{"compound": "AlSc2N3", "space_group": "P-3m1, #164", "method": "DFT-PBE", "D_calc [g/cm^3]": 4.181, "mean NN distance [Å]": 2.181, "a-axis lattice constant [Å]": 3.100, "length of lattice vector c [Å]": 15.17, "mean bond length between the Al site and its 6 nearest neighbours [Å]": 2.126}
{"compound": "ZrGe3Si2N8", "space_group": "Pm", "method": "DFT-PBE", "D_calc [g/cm^3]": 4.432, "mean NN distance [Å]": 1.816, "a-axis lattice constant [Å]": 8.115, "b-axis lattice constant [Å]": 3.100, "length of lattice vector c [Å]": 8.129, "β (conventional cell) [degrees]": 119.0}
{"compound": "cubic perovskite MnRbF3", "system": "under biaxial strain of -2% in the (001) plane", "method": "DFT-PBEsol", "D_calc [g/cm^3]": 4.513, "mean NN distance [Å]": 2.247, "minimum first-shell distance around Rb [Å]": 2.914, "maximum first-shell bond length around rubidium [Å]": 2.970, "strain component in the direction normal to (001) [%]": 1.656, "measured": "unstrained MnRbF3 (Pm-3m): density = 4.31 g/cm³"}
{"compound": "ordered Ta0.5Nb0.5Sb", "space_group": "Imm2, #44", "method": "DFT-PBEsol", "D_calc [g/cm^3]": 10.38, "mean NN distance [Å]": 2.772, "a-axis lattice constant [Å]": 3.687, "b-axis lattice constant [Å]": 3.711, "length of lattice vector c [Å]": 12.10, "mean bond length between the Sb site and its 6 nearest neighbours [Å]": 2.781}
{"compound": "LuMg3", "space_group": "Pm-3m, #221", "method": "DFT-PBEsol", "D_calc [g/cm^3]": 4.305, "mean NN distance [Å]": 3.233, "a-axis lattice constant [Å]": 4.573, "mean bond length between the Lu site and its 12 nearest neighbours [Å]": 3.233}
{"compound": "GeYSbS4", "space_group": "I-4m2, #119", "method": "DFT-PBEsol", "D_calc [g/cm^3]": 4.335, "mean NN distance [Å]": 2.682, "a-axis lattice constant [Å]": 5.423, "length of lattice vector c [Å]": 10.72, "mean bond length between the Y site and its 6 nearest neighbours [Å]": 2.709}
{"compound": "antifluorite Li2S", "space_group": "Fm-3m, #225", "system": "under biaxial strain of +2% in the (001) plane", "method": "DFT-PBEsol", "D_calc [g/cm^3]": 1.637, "mean NN distance [Å]": 2.474, "minimum first-shell distance around S [Å]": 2.474, "maximum first-shell bond length around sulfur [Å]": 2.474, "strain component in the direction normal to (001) [%]": -0.901, "measured": "unstrained Li2S (Fm-3m): density = 1.66 g/cm³ (given as specific gravity)"}
{"compound": "Zn3HgPbS5", "space_group": "R3m, #160", "method": "DFT-PBEsol", "D_calc [g/cm^3]": 5.565, "mean NN distance [Å]": 2.403, "a-axis lattice constant [Å]": 3.910, "length of lattice vector c [Å]": 51.66, "mean bond length between the Pb site and its 4 nearest neighbours [Å]": 2.803}
{"compound": "PbSi5N8", "space_group": "I-4, #82", "method": "DFT-PBE", "D_calc [g/cm^3]": 5.000, "mean NN distance [Å]": 1.769, "a-axis lattice constant [Å]": 6.685, "length of lattice vector c [Å]": 6.831, "mean bond length between the Pb site and its 4 nearest neighbours [Å]": 2.073}
{"compound": "MgO", "system": "under biaxial strain of +0.8% in the (001) plane", "method": "DFT-PBEsol", "D_calc [g/cm^3]": 3.549, "mean NN distance [Å]": 2.095, "minimum first-shell distance around O [Å]": 2.095, "maximum first-shell bond length around oxygen [Å]": 2.122, "strain component in the direction normal to (001) [%]": -0.479, "measured": "unstrained MgO (magnesia, Fm-3m): density = 3.58 g/cm³"}
{"compound": "ZnBaRb2F6", "space_group": "P4/mmm, #123", "method": "DFT-PBEsol", "D_calc [g/cm^3]": 3.965, "mean NN distance [Å]": 2.353, "a-axis lattice constant [Å]": 4.791, "length of lattice vector c [Å]": 8.896, "mean bond length between the Ba site and its 6 nearest neighbours [Å]": 2.463}
{"compound": "Cu3CS", "space_group": "Amm2, #38", "method": "DFT-PBE", "D_calc [g/cm^3]": 6.270, "mean NN distance [Å]": 2.073, "a-axis lattice constant [Å]": 3.895, "b-axis lattice constant [Å]": 6.185, "length of lattice vector c [Å]": 5.161, "mean bond length between the S site and its 5 nearest neighbours [Å]": 2.460}
{"compound": "AgCo3", "space_group": "Pmmm, #47", "method": "DFT-PBEsol", "D_calc [g/cm^3]": 9.790, "mean NN distance [Å]": 2.401, "a-axis lattice constant [Å]": 2.598, "b-axis lattice constant [Å]": 3.462, "length of lattice vector c [Å]": 5.367, "mean bond length between the Ag site and its 12 nearest neighbours [Å]": 2.653}
{"compound": "ordered Sc0.25Al0.75N", "space_group": "Cm, #8", "method": "DFT-PBE", "D_calc [g/cm^3]": 3.261, "mean NN distance [Å]": 1.923, "a-axis lattice constant [Å]": 11.65, "b-axis lattice constant [Å]": 3.226, "length of lattice vector c [Å]": 5.630, "β (conventional cell) [degrees]": 118.9}
{"compound": "B1 HgTe", "method": "DFT-PBEsol", "D_calc [g/cm^3]": 10.08, "mean NN distance [Å]": 3.001, "a-axis lattice constant [Å]": 6.002, "shortest Hg–X distance (X any atom) [Å]": 3.001, "measured": "HgTe (zincblende, F-43m): density = 8.08 g/cm³"}
{"compound": "BiAsSTe2", "space_group": "R3m, #160", "method": "r2SCAN+D3(BJ)", "D_calc [g/cm^3]": 6.785, "mean NN distance [Å]": 2.882, "a-axis lattice constant [Å]": 4.072, "length of lattice vector c [Å]": 58.40, "mean bond length between the As site and its 6 nearest neighbours [Å]": 2.754}
{"compound": "Ir", "method": "DFT-PBEsol", "D_calc [g/cm^3]": 22.67, "mean NN distance [Å]": 2.711, "a-axis lattice constant [Å]": 3.833, "mean bond length between the Ir site and its 12 nearest neighbours [Å]": 2.711, "measured": "density = 22.5 g/cm³ (cubic), a = 3.839 Å (293 K)"}
{"compound": "HLuO2", "space_group": "Pmn21, #31", "method": "DFT (r2SCAN)", "D_calc [g/cm^3]": 7.943, "mean NN distance [Å]": 1.462, "a-axis lattice constant [Å]": 3.391, "b-axis lattice constant [Å]": 4.782, "length of lattice vector c [Å]": 5.363, "mean bond length between the Lu site and its 6 nearest neighbours [Å]": 2.246}
{"compound": "ZrSi5C5Sn", "space_group": "Cm", "method": "DFT-PBEsol", "D_calc [g/cm^3]": 4.242, "mean NN distance [Å]": 1.919, "a-axis lattice constant [Å]": 11.27, "b-axis lattice constant [Å]": 3.138, "length of lattice vector c [Å]": 10.23, "β (conventional cell) [degrees]": 117.3}
{"compound": "HgPbSSe", "space_group": "P-6m2, #187", "method": "PBE+D3(BJ)", "D_calc [g/cm^3]": 6.787, "mean NN distance [Å]": 2.741, "a-axis lattice constant [Å]": 4.770, "length of lattice vector c [Å]": 12.89, "mean bond length between the Hg site and its 4 nearest neighbours [Å]": 2.751}
{"compound": "ordered Cd0.5Hg0.5Te", "space_group": "P3m1, #156", "system": "ordered P3m1 structure with 25% unlike-atom pairs", "method": "DFT-PBE", "D_calc [g/cm^3]": 6.439, "mean NN distance [Å]": 2.875, "a-axis lattice constant [Å]": 4.691, "length of lattice vector c [Å]": 30.76}
{"compound": "wurtzite ZnS", "space_group": "P63mc, #186", "method": "DFT-PBEsol", "D_calc [g/cm^3]": 4.203, "mean NN distance [Å]": 2.320, "a-axis lattice constant [Å]": 3.783, "length of lattice vector c [Å]": 6.211, "shortest Zn–X distance (X any atom) [Å]": 2.320, "measured": "density = 4.084 g/cm³ (wurtzite 2H, X-ray density), a = 3.823, c = 6.256 Å (wurtzite)"}
{"compound": "defect chalcopyrite In2CdSe4", "space_group": "I-4, #82", "method": "DFT (r2SCAN)", "D_calc [g/cm^3]": 5.309, "mean NN distance [Å]": 2.616, "a-axis lattice constant [Å]": 5.942, "length of lattice vector c [Å]": 11.65, "mean bond length between the Se site and its 3 nearest neighbours [Å]": 2.628, "measured": "density = 5.54 g/cm³ (β), a = 5.81, c = 11.62 Å (β)"}
{"compound": "Ni", "method": "DFT-PBEsol", "remark": "doubtful", "D_calc [g/cm^3]": 9.382, "measured": "density = 8.9 g/cm³ (cubic, 293 K)"}